We ran LDA on ordered Ge0.5Si0.5SSe in P1 (P1-ordered, unlike-pair fraction 58%) and found that its effective mass of electrons is 0.51 m₀.

When Cd1 Mg1 O3 Zn1 in Cm is calculated with HSE03, the computed band gap Eg is 2.19 eV.